Calculated properties

formula	symmetry	system	method	remark	result
isolated slab with 6 metal-atom layers built from bulk P21/c ZrO2 in the (001) orientation	-	2×1 cell, bare, doped with 1 Ta for Zr and 1 N for O per 54 Å² cell, dopants in the middle layers	r2SCAN+rVV10	not checked against measurements; the k-mesh can miss a band edge	IP (surface with the higher vacuum level) 8.06 eV; ionization energy of the surface with the lower vacuum level 7.89 eV; EEA on the high-vacuum-level side of the film 4.04 eV; EA (lower-vacuum-level face) 3.87 eV; computed bandgap (counting any surface states) 4.02 eV
adsorbed N2H4 → adsorbed NH2NH + adsorbed H on Ir(111) bearing 2.5 Me-amd ligands per nm²	-	1.61 nm² cell, Me-amd: N,N'-dimethylacetamidinate	rev-vdW-DF2	-	N–H distance in the transition state, breaking bond 1.41 Å; rigid-slab imaginary frequency at the first-order saddle point, given as a positive number 1183 cm⁻¹; q_Bader(ads) at the TS 0.01 e; ZPE(TS) − ZPE(reactant state) -0.20 eV
interstitial H in loosely packed, low-density amorphous InGaZnO4 (4.75 g/cm³)	-	168-atom sample no. 6	r2SCAN + transition-state theory	a learned potential made the glass; the activation energy is too high, to judge by measurements	log D (base 10, D in cm²/s) at 100 °C with EF pinned at the CBM and trapping in the -1 charge state -19.5; log D (base 10, D in cm²/s) at 200 °C with EF pinned at the CBM and trapping in the -1 charge state -15.9; log D (base 10, D in cm²/s) at 300 °C with EF pinned at the CBM and trapping in the -1 charge state -13.4; log D (base 10, D in cm²/s) at 400 °C with EF pinned at the CBM and trapping in the -1 charge state -11.7
isolated W atom adsorbed at the B-type ledge of Cu(111) (triangular microfacet geometry)	-	-	DFT (PBEsol)	the adatom is metastable, as it's lower once it enters or rearranges the surface; functionals disagree on its spin	E(step foot) − E(terrace) -1.280 eV
a-InGaZnO (In:Ga:Zn = 1:4:1)	-	O atom (neighbours Ga at 1.87 Å (which has 4 O), Ga at 1.94 Å (4 O), Ga at 2.07 Å (5 O), In at 2.43 Å (6 O); 3.42 Å from the defect) at an O vacancy holding one H (charge +1; as H on metal; the missing O was bonded to 1 In, 1 Ga and 2 Zn; nearest metals Zn at 1.9 Å, Zn at 1.9 Å, In at 2.2 Å, Ga at 2.5 Å and Ga at 3.6 Å)	LAK ΔSCF on r2SCAN geometries	not checked against measurements; a learned potential made the glass; without the cell's charged background, about 0.2 eV higher per unit of positive charge	ΔEB(O 1s) with respect to the pristine-film O average 0.89 eV
ZrCl4 adsorbed on bare InAs(110)	-	coverage 0.64 per nm², intact	ωB97M-V//r2SCAN+rVV10	the same calculation in r2SCAN+rVV10 missed its lab check	electronic adsorption energy ΔE_ads, exothermic negative -1.39 eV
ordered Hf0.5Zr0.5O2	P-1	Pd interstitial (Pd_i), an ordered alloy	G₀W₀@r2SCAN + r2SCAN relaxation energies	a lower state may be missing; less sure for a partly filled d or f shell; an unsure finite-size correction; the host's gap may be too narrow; a doubtful quasiparticle; not converged with the cell's size; not checked against measurements	(3+/2+) level relative to the valence band maximum 0.00 eV
4H-SiC	P6_3mc	W-on-C substitution (W_C), 4H polytype, hexagonal (h) C site, charge +3, 1 unpaired electron, W relaxed off the site, like an interstitial beside a vacancy	PBEsol (partly with r2SCAN force constants) + T-matrix	not checked against measurements; the defect's scattering is probably a little low; a charged defect's resonance can depend on the cell's size; leaves out scattering by the defect's spin or reorientation; from a small supercell, whose images affect the defect strongly	ν_res, lowest resonant scattering frequency of phonons, sharp or broad, from phase shifts 2.5 THz
protolytic elimination of HF from AlF3 + CH3SH to form Al(CH3S)F2 in the gas phase	-	-	PW6B95-D3(BJ)//ωB97X-D3(BJ)	-	heat of reaction ΔH at 298 K 70.5 kJ/mol
cubic PtAl2	Fm-3m	vacancy-mediated Cu diffusion, on Al's site, paired with a vacancy of Al	optB86b-vdW on r2SCAN geometries	not checked against measurements; activation energies built on it missed their lab check	3D migration barrier 0.85 eV; highest transition-state energy among the impurity hops, referenced to the ground-state impurity–vacancy complex 0.64 eV
cleavage of the Si–C bond of Si(OH)2F–CH3, a molecular model of a low-κ organosilicate dielectric, by a pair of HF molecules in water	-	3 further explicit waters, etchant at 1 mol/L, its parts already together, associative path	DLPNO-CCSD(T)/CBS//B3LYP-D4 plus ωB97M-V/SMD solvation	this method missed its lab check	ΔG of the reactant complex vs. separated reactants (25 °C) 21.7 kJ/mol; Gibbs free energy of the first transition state (Si-F bond formation) relative to the separated reactants at 25 °C 62.7 kJ/mol; relative free energy ΔG of the adduct IM1 at 25 °C (separated reactants taken as zero) 47.2 kJ/mol; relative free energy ΔG of transition state 2 (Si–F bond making accompanied by 2 H transfers) at 25 °C with the separated reactants taken as zero 101.5 kJ/mol; Gibbs free energy of the second intermediate (adduct) relative to the separated reactants at 25 °C 26.3 kJ/mol; Gibbs free energy of TS3 relative to separated reactants, Si-C cleavage with H transfer, at 25 °C 144.9 kJ/mol
adlayer of iPr-amd on Al/Cu-terminated η2-CuAl(001) (axes b < c < a)	-	1.48 nm² cell, iPr-amd: N,N'-diisopropylacetamidinate	r2SCAN+rVV10//rev-vdW-DF2	not checked against measurements	adlayer formation energy per adsorbate at 0.7 nm⁻², from CH4(g), NH3(g) and H2(g) 5.31 eV; adlayer formation energy per adsorbate at 1.4 nm⁻², from CH4(g), NH3(g) and H2(g) 5.29 eV; adlayer formation energy per adsorbate at 2.0 nm⁻², from CH4(g), NH3(g) and H2(g) 5.87 eV